Computed values

α-cristobalite SiO2(101) with 4.9 single silanols per nm², band of the symmetric N-C stretch of CH3 bonded to N (mixed with the rock of CH3 bonded to N; 2 modes per cell) at the reacting site before the step O-Hf(C5H5)(NMe2)2* → O-HfH(C5H5)(NMe2)* + MeN=CH2 (earlier: HfCp(NMe2)3 binds at O-H and loses NMe2 as HNMe2), 1.6 nm² cell
functional: DFT (PBEsol)
remark: not checked against measurements; rough, from few k-points
infrared intensity (per cell, summed over both in-plane directions): 100 km/mol

hydroxylated (001)-oriented monoclinic HfO2 surface with 7.6 × 10¹⁴ bridging OH/cm², band of the O-H stretch of OH bonded to two Hf (one mode per cell) at the reacting site after the step O-H* + HfCl4 → O-HfCl3* + HCl, 1.1 nm² per periodic cell
functional: rev-vdW-DF2
remark: not checked against measurements; the product may have lower forms
infrared intensity (per cell, field normal to the surface): 27 km/mol

H-saturated Ge(100)-2×1 (two H per dimer, one on each Ge), band of the Ge-H stretch of GeH bonded to three Ge (3 modes per cell) at the reacting site before the step Ge-H* + MoO2Cl2 → Ge-MoO2Cl* + HCl, 1.3 nm² per periodic cell
functional: rev-vdW-DF2
remark: not checked against measurements
infrared intensity (per cell, field normal to the surface): 75 km/mol

H2S/zb-ZnS(110) (one molecule per top-layer Zn, 1/3 dissociated into SH and H), band of the S-H stretch of SH bonded to Zn (the lower in wavenumber of 2 such; one mode per cell), 1.2 nm² per periodic cell
functional: rev-vdW-DF2
remark: not checked against measurements
infrared intensity (per cell, field normal to the surface): 5.8 km/mol

(2×1)-reconstructed Si0.25Ge0.75(001) surface terminated with hydrogen except at the reaction site, band of the Si-Ge stretch of GeH3 bonded to Si (mixed with the motion of the slab's own bonds; 2 modes per cell) at the reacting site after the step Ge2H6(g) → GeH3* + GeH3* (at the two atoms of one dimer (bare Si and bare Si)), 2.5 nm² per periodic cell
functional: rev-vdW-DF2
remark: not checked against measurements; the product may have lower forms
infrared intensity (per cell, field normal to the surface): 0.0 km/mol

Si(100)-(2×1), with one H on each dimer atom, band of the antisymmetric C-H stretch of CH3 bonded to O (the higher in wavenumber of 2 such; 2 modes per cell) at the reacting site after the step Si-H* + Si(nPr)(OMe)3 → Si-Si(nPr)(OMe)2* + MeOH, 1.2 nm² cell
functional: r²SCAN+rVV10
remark: not checked against measurements; this method's intensities are noisy on Si and Ge, and weak ones by twofold or more; the product may have lower forms
infrared intensity (per cell, field normal to the surface): 2.5 km/mol

β-Si3N4(0001) surface terminated with 6.0 NH2 and 6.0 NH per nm², band of the symmetric N-H stretch of NH2 bonded to Mo (one mode per cell) at the reacting site after the step N-MoCl4* + NH3 → N-MoCl3(NH2)* + HCl (earlier: MoCl5 binds at N-H and loses Cl as HCl; one surface proton had also moved), 1.5 nm² per periodic cell
functional: DFT (PBEsol)
remark: not checked against measurements; the product may have lower forms
infrared intensity (per cell, field normal to the surface): 4.0 km/mol

hydroxylated α-Al2O3(0001) with a bridging OH density of 15.3 nm⁻², band of the O-H stretch of hydrogen-bonded OH bonded to two Al (the 3rd highest in wavenumber of 4 such; one mode per cell) at the reacting site before the step O-H* + O-MoF5* → (O)2MoF4* + HF (earlier: MoF6 binds at O-H and loses F as HF), 1.4 nm² per periodic cell
functional: rev-vdW-DF2
remark: not checked against measurements
infrared intensity (per cell, field normal to the surface): 6.3 km/mol

hydroxylated wurtzite ZnO(0001), with 5.6 bridging OH per nm², band of the bend of OH bonded to Mo and Zn (the lower in wavenumber of 2 such; one mode per cell) at the reacting site after the step O-H* + MoO2Cl2 → O-MoO2Cl* + HCl, 1.1 nm² cell
functional: r²SCAN+rVV10
remark: not checked against measurements; the slab has an unscreened polarization field; the product may have lower forms
infrared intensity (per cell, field normal to the surface): 20 km/mol

NH2/NH3-terminated AlN(0001) (3:1 ratio, all surface Al atoms capped), band of the N-H stretch of hydrogen-bonded NH3 bonded to Al (the higher in wavenumber of 2 such; 3 modes per cell), 1.0 nm² per periodic cell
functional: DFT (PBEsol)
remark: not checked against measurements; the slab has an unscreened polarization field
infrared intensity (per cell, field normal to the surface): 0.5 km/mol

(2×1)-reconstructed Si0.5Ge0.5(001) surface terminated with hydrogen except at the reaction site, band of the rock of SiH3 bonded to Si (mixed with the motion of the slab's own bonds; 4 modes per cell) at the reacting site after the step Si2H6(g) → SiH3* + SiH3* (at the two atoms of one dimer (bare Si and bare Si)), 2.5 nm² per periodic cell
functional: r²SCAN+rVV10
remark: not checked against measurements; this method's intensities are noisy on Si and Ge, and weak ones by twofold or more; the product may have lower forms
infrared intensity (per cell, field normal to the surface): 1.1 km/mol

otherwise H-covered 4H-SiC(11-20), band of the Si-H stretch of SiH3 bonded to C (the higher in wavenumber of 2 such; one mode per cell) at the reacting site after the step SiH4(g) → SiH3* + H* (at two bonded surface atoms (bare Si and bare C)), 1.1 nm² cell
functional: r²SCAN+rVV10
remark: not checked against measurements; the product may have lower forms
infrared intensity (per cell, field normal to the surface): 15 km/mol

hydroxylated bixbyite In2O3(111), with 3.4 bridging OH per nm², band of the bend of OH bonded to Hf and In (the lower in wavenumber of 2 such; one mode per cell) at the reacting site after the step O-H* + HfCl4 → O-HfCl3* + HCl, 1.8 nm² cell
functional: rev-vdW-DF2
remark: not checked against measurements; noisy force constants; the product may have lower forms
infrared intensity (per cell, field normal to the surface): 0.1 km/mol

hydroxylated MgO(111), with 13.1 bridging OH per nm², band of the rock of CH3 bonded to Si (mixed with the antisymmetric Si-C stretch of CH3 bonded to Si; the 3rd highest in wavenumber of 3 such; 2 modes per cell) at the reacting site after the step O-H* + SiMe3(NMe2) → O-SiMe3* + HNMe2, 0.9 nm² per periodic cell
functional: DFT (PBEsol)
remark: not checked against measurements; the product may have lower forms
infrared intensity (per cell, field normal to the surface): 0.1 km/mol